the aqueous oxidation of the Si-Si bond of SiH2(OH)-SiH3 (a cluster model of silicon) by H2O2 with HF, 3 further explicit waters, etchant at 1 mol/L, its parts already together, multistep oxidation; DLPNO-CCSD(T)/CBS//B3LYP-D4 plus ωB97M-V/SMD solvation (remark: this method missed its lab check); G(reactant complex) − G(separated reactants) at 25 °C 20.8 kJ mol⁻¹; Gibbs activation energy ΔG‡ of TS1 measured from the separate reactants (5 H transfers with formation of the Si-O bond, 25 °C) 79.3 kJ mol⁻¹; G(adduct intermediate) − G(separated reactants) at 25 °C 45.9 kJ mol⁻¹; free energy of the second transition state (formation of the Si-O bond, cleavage of the Si-Si and O-O bonds and 2 hydrogen transfers) with respect to the isolated reactants at 25 °C 101.8 kJ mol⁻¹; free energy of the product complex with respect to the isolated reactants at 25 °C -519.6 kJ mol⁻¹
SiH3-H Si-H oxidation by H2O2 with NH3, aqueous, 3 extra waters included explicitly, relative to the preassociated etchant at 1 M, multistep oxidation path; r2SCAN-D4/SMD//B3LYP-D4 (remark: this method missed its lab check); G(reactant complex) − G(separated reactants) at 25 °C 25.3 kJ mol⁻¹; ΔG‡(TS1) vs. separated reactants (Si–O formation, 25 °C) 53.3 kJ mol⁻¹; G(adduct intermediate) − G(separated reactants) at 25 °C 48.8 kJ mol⁻¹; G_rel of TS2 (H–O formation + Si–H scission + O–O scission + H transfer, 25 °C, zero at isolated reactants) 65.0 kJ mol⁻¹; free energy of the product complex with respect to the isolated reactants at 25 °C -398.5 kJ mol⁻¹